r2SCAN meta-GGA predicts that the (320) surface of LiGaS2 in Pca21 has a surface energy σ of 0.58 J/m2. r2SCAN meta-GGA gives a (010)-oriented surface of MoLi₃N₃ in Cc a surface energy σ of 0.92 J/m2. r2SCAN meta-GGA predicts that a (101)-oriented surface of Sn₂InV₉ in P4/mmm has a surface energy σ of 1.96 J/m2. r2SCAN meta-GGA predicts that a (110)-oriented surface of Heusler TiFe₂Sb has a surface energy σ of 1.51 J/m2. r²SCAN+U predicts that a (0001)-oriented surface of CrAlO₃ in R-3 has a surface energy σ of 1.83 J/m2. r2SCAN meta-GGA predicts that a (101)-oriented surface of Th₂Se₃ in Pnma has a surface energy σ of 0.60 J/m2. r2SCAN meta-GGA gives the (041) surface of BaBi2O5 in Cmcm (remark: perhaps lowered by a distortion) a surface energy σ of 0.48 J/m2. r2SCAN meta-GGA predicts that a (221)-oriented surface of Cr3Si-type AlNb₃ has a surface energy σ of 2.22 J/m2. r2SCAN meta-GGA predicts that a (11-23)-oriented surface of NbRuSrBaO₆ in P6₃/mmc has a surface energy σ of 1.43 J/m2. r²SCAN+rVV10 predicts that the (10-14) surface of Na6Cd2O2(O2)3 in R3m (remark: may be polar) has a surface energy σ of 0.89 J/m2. r2SCAN meta-GGA gives the (2-1-13) surface of Co4GaGe3 in R3 a surface energy σ of 1.45 J/m2. r2SCAN meta-GGA gives the (011) surface of CuMn2S3 in Ibam a surface energy σ of 0.44 J/m2. r2SCAN meta-GGA gives a (01-12)-oriented surface of Fe₈Nb₃Zr in P-3m1 a surface energy σ of 2.63 J/m2. r2SCAN meta-GGA gives a (20-21)-oriented surface of NiAs-type SnIr a surface energy σ of 1.55 J/m2. r2SCAN meta-GGA predicts that the (110) surface of ScNiSb in F-43m (no spin) (remark: perhaps lowered by a distortion) has a surface energy σ of 0.30 J/m2. r²SCAN+rVV10 gives a (001)-oriented surface of Th₂N₂Te in I4/mmm (alternate slab termination) (remark: may be polar) a surface energy σ of 1.75 J/m2. r²SCAN+U gives a (201)-oriented surface of CuYO₃ in Pnma a surface energy σ of 1.30 J/m2. r2SCAN meta-GGA predicts that the (001) surface of Hf7Fe6Ge6H8 in I4/mmm has a surface energy σ of 1.45 J/m2. r2SCAN meta-GGA gives a (110)-oriented surface of SiO₂ in I-43m a surface energy σ of 1.52 J/m2. In the lab, SiO2 (phase not stated) shows a mean surface energy of 0.287 J/m². r²SCAN+rVV10 gives a (110)-oriented surface of C₆H₂O₂N₄Se₉S₂ in C2 (remark: perhaps lowered by a distortion) a surface energy σ of 0.18 J/m2. r2SCAN meta-GGA gives the (110) surface of Ni8Pd in I4/mmm a surface energy σ of 2.26 J/m2. r2SCAN meta-GGA gives a (101)-oriented surface of WZrN₂ in Pnma a surface energy σ of 2.09 J/m2. r2SCAN meta-GGA gives a (10-10)-oriented surface of AlGaCr₂V₂ in P3m1 a surface energy σ of 2.14 J/m2. r2SCAN meta-GGA predicts that a (110)-oriented surface of SnCu₄Mn in F-43m has a surface energy σ of 1.41 J/m2.